DFT results

Compound, Theory, Remark, Smallest bond length between Al of the adsorbate and Ru of the surface [Å], Shortest bond from adsorbate Al to surface Al [Å], Smallest bond length between C of the adsorbate and Ru of the surface [Å], Longest Al-C bond length in the adsorbate [Å], r(C–H) within the adsorbate [Å]
Al(CH3)2 on Al/Ru-terminated RuAl(110), rev-vdW-DF2, "some starts fell apart, so it may be short-lived", 2.44, 2.89, 2.31, 2.25, 1.10